Q: What does r2SCAN+U give for hexagonal In1 O3 Ti1 (space group P6₃/mcm, no. 193)?
A: The average volume per atom is 16 Å3/atom.

Q: What does r2SCAN+rVV10 give for a (010) slab of orthorhombic ordered Mg₀.₅Hg₀.₅Se (space group Pmn2₁, no. 31)?
A: The surface energy σ is 0.3 J/m2.

Q: What does r2SCAN+rVV10 give for tetragonal O1 Te2 V2 Zn1 (space group I4̄m2, no. 119)?
A: The maximum local magnetic moment is 1.83 Bohr magnetons, the J_s is 0.00 T and the E(lowest non-FM order) − E(FM) is -224 meV per magnetic atom.

Task: estimate the a test of r2SCAN's magnetic order (no splitting calculated) result for monoclinic Ir1 O4 Sc1 (space group P2₁/c, no. 14) (remark: not an altermagnet).
Answer: mean altermagnetic spin-splitting energy calculated with the HSE06 hybrid functional 0.000 eV

Q: What does r2SCAN+rVV10 give for trigonal In1 Ir1 Te1 (space group P3m1, no. 156)?
A: The shear modulus G is 15 GPa and the modulus of elasticity in tension is 42 GPa.

Task: estimate the r2SCAN+U result for Mn3SiO8 (space group C2/c).
Answer: energy lowering from the most stable collinear to a spiral spin structure 0.0 meV per magnetic atom, fraction of the spin-twist energy cost canceled by competing exchange interactions 10 %, angular deviation δθ from collinearity for the nearest twisted spin pair in the magnetic spiral 0.00 ° and magnitude of the spin-spiral wave vector q 0 ° per nm

Task: estimate the r2SCAN+rVV10 result for monoclinic Ga2 Te1 (space group C2/m, no. 12).
Answer: D_calc 5.48 g/cm^3, signed distance to the hull of all other phases (positive above) 30 meV/atom, E_coh per atom 3.10 eV atom⁻¹ and total density of states (TDOS) at E_F 0.08 per eV per atom

Task: estimate the r2SCAN+rVV10 result for monoclinic Ir1 N2 O7 (space group C2/c, no. 15).
Answer: average volume per atom 13 Å3/atom